* CdGa4P4S [R3m], +0.75% biaxial strain in the (10-10) plane: DFT-PBEsol cell volume per atom 21.1 Å³/atom
* Ti<sub>7</sub>ZrN<sub>4</sub> [Amm2, No. 38], uniaxial [100] strain of +1.6%: DFT-r2SCAN electronic density of states near the Fermi level (within about 0.4 eV) 0.486 states/eV per atom, strain energy E<sub>s</sub> 3.794 meV per atom, axial stress under uniaxial loading (tensile positive) 5.950 GPa
* BiNa<sub>2</sub>Cs [R-3m, No. 166]: DFT-r2SCAN minimum optical phonon frequency ω<sub>min</sub> at the Γ point (imaginary modes negative) 30.89 cm-1
* Hf6Al2O [P-3m1], on the lattice of Ti6Al2O: PBEsol+SOC electronic density of states near the Fermi level (within about 0.2 eV) 0.841 states/eV per atom
* VSrAsO<sub>6</sub> [P312, No. 149]: MGGAC average electron effective mass 1.19 mₑ
* zinc silicon nitride [P-6m2, No. 187]: LDA (VWN) electronic density of states near the Fermi level (within about 0.2 eV) 0.275 states/eV per atom, ⟨v<sub>F</sub>⟩ 5.242 10⁵ m/s
* VS<sub>2</sub>H [R3m, No. 160]: r²SCAN+D3(BJ) calculated energy band gap 1.00 eV
* VPSe [Immm, No. 71]: DFT-r2SCAN maximum distance from V to its first-shell neighbors 2.804 angstrom
* Cd<sub>6</sub>S<sub>2</sub>SeTe<sub>3</sub> [P3m1, No. 156], (10-10) biaxial strain, ε<sub>∥</sub> = -2.4%, ε<sub>⊥</sub> = 0: PET-MAD-S 1.6+D3(BJ) (machine-learned potential) strain energy E<sub>s</sub> 11.98 meV per atom, mean in-plane stress σ<sub>∥</sub> (positive = tensile) -2.795 GPa
* titanium(III) sulfide [R-3c, No. 167]: DFT-r2SCAN ρ 3.571 g/cm3, average nearest-neighbor distance ⟨d<sub>NN</sub>⟩ 2.447 angstrom, lattice constant a 6.050 angstrom, unit-cell edge length c 16.89 angstrom, mean Ti-site bond distance (CN = 6) 2.453 angstrom; vs observed: Ti2S3 (phase not stated): density 3.56 g/cm³ (298 K)
* TiNb4Mo [F-43m]: PET-OMat-S (machine-learned potential) v<sub>L</sub> (polycrystal) 5.349 km/s, S-wave velocity of the polycrystalline material 2.246 km/s, Θ<sub>D</sub> (elastic) 285.5 K
* Rh<sub>2</sub>USi<sub>2</sub> [I4/mmm, No. 139], biaxially strained by +1.2% in the (110) plane: SevenNet-l3i5 (machine-learned potential) strain energy E<sub>s</sub> 4.205 meV per atom, mean in-plane stress σ<sub>∥</sub> (positive = tensile) 3.375 GPa